Calculated properties

crystal  case  functional  remark  nuclear quadrupole coupling constant C_Q of ¹⁷O [MHz]  electric field gradient asymmetry parameter
amorphous phase of InGaZnO4 (270 K/ps quench)  O atom (bonded to 2 In, 1 Ga and 1 Zn; 3.55 Å from the defect) at interstitial H (charge +1; as a hydroxyl; nearest metals Zn at 2.5 Å, Zn at 2.5 Å, In at 2.7 Å, Ga at 3.0 Å and Ga at 3.0 Å)  DFT (r2SCAN)  such values missed their lab check; a learned potential made the glass  5.56  0.54